Computed values

NaP (P212121), H interstitial defect, growth conditions giving the lowest defect formation energy
functional: r2SCAN with HSE06 band edges
formation energy ΔEf with the Fermi level at the center of the bandgap: 1.35 eV

AgInGeTe4 (I-4), substitutional Sr impurity at the Ag site, growth conditions giving the lowest defect formation energy
functional: r2SCAN+rVV10 with HSE06 band edges
remark: further charges may be stable
formation energy ΔEf with the Fermi level at the center of the bandgap: 1.75 eV